Calculated properties

1. tetragonal hafnium titanate [I4₁/a, no. 88]: r2SCAN (remark: doubtful: the cell and its end members may not have kept one structure) mixing energy relative to HfO₂ and TiO₂ in the P42/nmc structure -65.42 meV/atom
2. NiSb2 [Pnnm], (100) surface, 10.4 Å film: PBE surface energy γ 0.97 J m-2
3. monoclinic Mo₃ReS₆Se₂ [Cm, no. 8], Cl-on-S substitution (ClS) (site 1 of 6), 8.33% Cl-doped: GFN1-xTB (tight binding) (remark: doubtful: it relaxed to a cell whose proportions differ from the given one's by over 8%) D(E) averaged from about 0.4 eV below to about 0.4 eV above EF 0.230 states/eV per atom
4. orthorhombic NbVO₄ [F222, no. 22]: SCAN total magnetic moment per atom 0.33 μB per atom
5. fluorite-type nickel disilicide: r2SCAN D(E) averaged from about 0.2 eV below to about 0.2 eV above EF 0.272 states/eV per atom, average band velocity magnitude at EF 6.781 10⁵ m/s
6. (1 1 0) tetragonal niobium monophosphide surface [I4₁md, no. 109], 8.2 Å thin film: PBEsol surface energy γ 2.50 J m-2
7. (11-20) rhombohedral AlGaMgO₄ surface [R3m, no. 160], 7.9 Å thin film: PET-OMAD-S (machine-learned potential) surface energy γ 1.03 J m-2
8. (0001) hexagonal Fe₃Sn surface [P6₃/mmc, no. 194], 8.5 Å thin film: r2SCAN total magnetic moment per atom 1.95 μB per atom
9. InAlSb2 [P3m1]: SevenNet-l3i5 (machine-learned potential) ΔHf -0.13 eV/atom
10. tetragonal Sc₃InN₄ [P4/mmm, no. 123], neutral Sc vacancy (VSc) (site 2 of 2), 32 atoms per supercell: PBEsol (remark: doubtful) total spin magnetic moment of the cell 0.059 μ_B, largest atomic spin magnetic moment 0.008 μ_B
11. NaNbO3 [R3c], Ti substituting for Nb, 1 in 8: LDA (remark: doubtful) total spin magnetic moment of the cell 0.324 μ_B, largest atomic spin magnetic moment 0.030 μ_B
12. orthorhombic WMoSi₄ [Cmme, no. 67], neutral W-on-Mo antisite (WMo), 36 atoms per supercell: PBEsol average outward displacement of the defect's nearest neighbors 0.003 Å, maximum host-atom displacement 0.004 Å